[HSE06 ΔSCF on r2SCAN+rVV10 geometries] dried amorphous SiO₂ surface with strained, exposed Si and a free OH density of 1.4 nm⁻², Xe atom (in FXe; bonded to F, and to O of the surface) of reacted XeF2 (split into FXe (on O) and F (on Si)), coverage 0.69 per nm² (remark: its lab check passed, but had no case like this; one small patch, and a learned potential made the glass; the surface is metastable, as it has a lower form; other products may be lower; less sure, as electrons probably drifted into a level that the hole pulls down): binding energy Eb of the xenon 3d5/2 level with respect to the vacuum level of the surface without adsorbates (calibrated to one measured line) = 678.61 eV
[RPBE] a Ge dangling bond (backed by three Ge) near the interface of GeO2 on Ge(001), 0.9 Å into the Ge from interface 1, total charge 0, reaction: Ge• + HF → Ge-F + H (remark: one path at one site in one model; may include a change elsewhere in the stack; the end is hardly a minimum; not checked against measurements): energy change of the reaction (products minus reactants) = 1.99 eV
[ωB97M-V//ωB97X-D3(BJ)] gas-phase reaction HfCp2Cl2 + C6H5OH → Hf(OC6H5)CpCl2 + CpH, second reactant: a molecular model of a phenolic hydroxyl; surface modeled: an oxidised carbon mask, or a resist (remark: not checked against measurements): heat of reaction ΔH at 298 K = -3.1 kJ mol⁻¹, Gibbs free energy of the products relative to the reactants at 100 °C and 1 bar = -7.6 kJ mol⁻¹, Gibbs free energy of the products relative to the reactants at 200 °C and 1 bar = -7.6 kJ mol⁻¹, Gibbs free energy of the products relative to the reactants at 300 °C and 1 bar = -7.3 kJ mol⁻¹, Gibbs free energy of the products relative to the reactants at 400 °C and 1 bar = -6.8 kJ mol⁻¹
[RPBE on rescaled rev-vdW-DF2 geometries] Cu substituting for one Rh atom at a depth of 1.2 Å in Rh(110) (remark: the same calculation in rev-vdW-DF2 missed its lab check on pure metals): substitution energy of Cu for Rh relative to bulk Cu and bulk Rh = 0.18 eV, seg. energy (ref. like site at depth 5.2 Å, negative favors this site) = -0.07 eV